Computed values

compound; space group; theory; average distance d_avg from Se to the 5 nearest atoms [Å]
Ba2Ag5BiSe6; C2/m; r2SCAN; 2.902
ordered InGaGeTe2.5Se0.5; Amm2; PBEsol; 2.876